First-principles data

At the r2SCAN level, the (001) surface of Au5 Cu6 Mn1 in Immm (d_slab = 17.8 Å) shows a surface energy of 1.25 J/m².
According to mBEEF, a neutral N vacancy (next to 2 Al, 1 Ga and 1 In) in In2Ga3Al2N7 in Cm (42-atom cell, from the pure elements) (remark: doubtful: it includes the strain energy of another functional's geometry) has a formation energy of 4.25 eV.
According to HSE06, AuO in C2/c (remark: doubtful: the average over energy may be far from the value at the Fermi level itself, and can even change the other way) has a density of states within about 0.4 eV of the Fermi level of 0.087 states/eV per atom.
At the GAM level, Al1 Cu7 Y2 in P-4m2 shows a density of states within about 0.4 eV of the Fermi level of 0.553 states/eV per atom.
At the HSE06 level, neutral Sb_Pd in Cu4 Pd1 Sb1 in F-43m (24 atoms per supercell) shows a density of states within about 0.4 eV of the Fermi level of 0.213 states/eV per atom.
According to HSE03, the (100) surface of Co1 Pd5 in Cmmm (d_slab = 7.6 Å) has a calculated band gap of 0.00 eV.
At the PET-OMat-S (machine-learned potential) level, the (100) surface of As1 Np1 Te1 in P4/nmm (d_slab = 10.1 Å) shows a surface energy of 0.84 J/m².
According to PBEsol, the (110) surface of Cs2AgFeCl6 in Fm-3m (7.1 Å film) (remark: not the ground state) has a largest spin moment on one atom of 3.775 μB.
At the HSE06 level, Ba_Sr (site 3 of 3) in Ca1 O9 Ru2 Sr3 in P21/c (on 1 of 12 sublattice sites) (remark: not the ground state; doubtful: it includes the strain energy of another functional's geometry) shows a substitution energy of 0.05 eV.
According to HSE06, the (001) surface of Ni4 P2 Sr1 in P42/mnm (d_slab = 3.5 Å) (remark: doubtful) has a density of states within about 0.2 eV of the Fermi level of 0.539 states/eV per atom.
At the r2SCAN level, NbIr in P4/mmm shows a density of states within about 0.4 eV of the Fermi level of 0.780 states/eV per atom.
According to r2SCAN, Zn_Au in Au1 C2 Sn1 Zr4 in P-6m2 (on 1 of 4 sublattice sites) has a lattice constant a of 3.355 Å, a lattice constant c of 14.38 Å, a mean distance from the doped site to its 6 nearest neighbours of 2.960 Å and a change in volume per atom of -0.107 %.
According to MACE-MPA-0+D3(BJ) (machine-learned potential), neutral Va_Si in O1 Si1 Y1 in R-3m (relative to the pure elements, supercell of 24 atoms) has a formation energy of 1.79 eV.
According to HISS+SOC, the (11-20) surface of C1 Hf2 N4 in P-3m1 (d_slab = 7.0 Å) has a calculated band gap of 3.61 eV.
According to PET-OMat-S (machine-learned potential), Fe1 Ru1 Sc1 Ta1 in F-43m has a bulk modulus of 182 GPa.
According to PET-OMat-S (machine-learned potential), Ge1 Mn1 Ni4 in C2/m has a formation energy of -0.19 eV per atom.
According to r2SCAN, a slab cut parallel to the (110) plane of Cu1 Ga1 Ir1 V1 (roughly 10 Å in thickness, outermost Cu sites occupied by Ag) has a net magnetic moment of 0.20 μB per atom.
According to HSE06, the (010) surface of Al1 Co2 Cu1 Pt4 in Cm (d_slab = 5.4 Å) (remark: doubtful: it includes the strain energy of another functional's geometry) has a surface energy of 1.79 J/m².
At the PBEsol+DMFT level, a sheet of MnCoNiSe3 in P21/m (1 layer) shows a largest lasting moment of a d shell in the paramagnet of 3.346 μB and a largest instantaneous moment of a d shell of 3.584 μB.
At the PBEsol level, a neutral Ti vacancy in a sheet of Hf2TiS6 (36-atom cell) (remark: doubtful) shows a work function of 6.54 eV.
At the PBEsol level, Zr_Y (6-fold site) in In3 Y5 in C2/c (on 1 of 20 sublattice sites) (remark: doubtful: the average over energy may be far from the value at the Fermi level itself, and can even change the other way) shows a density of states within about 0.4 eV of the Fermi level of 0.982 states/eV per atom.
At the HSE12s level, yttrium triiodide (YI3) in R-3 shows a calculated smallest direct gap of 4.076 eV.
At the AM05 level, Zn_As in As1 Co1 Sc2 in Amm2 (on 1 of 6 sublattice sites) shows a density of states within about 0.4 eV of the Fermi level of 0.716 states/eV per atom.
According to HSE06, O5 Ti1 V2 in Cmcm has a volume of 11.3 Å³ per atom.